With DFT (PBEsol), we obtain for a freestanding sheet of PtSSe (+1% equibiaxial in-plane strain) a valence band maximum below the vacuum level of 5.79 eV.
Calculations on a sheet of MoS3 with DFT-LDA yield a valence band maximum below the vacuum level of 6.27 eV.
With DFT (PBEsol), we obtain for a sheet of HfZrS4 (+2.4% uniaxial strain along a shortest lattice vector) a valence band maximum below the vacuum level of 6.32 eV.
With LAK, we obtain for a freestanding sheet of ordered Mo$_{0.25}$W$_{0.75}$O$_{2}$ a valence band maximum below the vacuum level of 6.76 eV.
Calculations on a freestanding sheet of lead dichloride (+1.5% equibiaxial in-plane strain) with DFT (PBE) yield a valence band maximum below the vacuum level of 7.45 eV.
With DFT (PBEsol), we obtain for a freestanding sheet of W$_{2}$MoSe$_{6}$ (constrained to the W$_{2}$MoS$_{6}$ lattice) a valence band maximum below the vacuum level of 5.07 eV.
With DFT (PBEsol), we obtain for a freestanding sheet of ordered InSe$_{0.5}$S$_{0.5}$ (remark: doubtful) a valence band maximum below the vacuum level of 6.28 eV.
With revPBE, we obtain for a freestanding sheet of zirconium nitride iodide a valence band maximum below the vacuum level of 4.98 eV.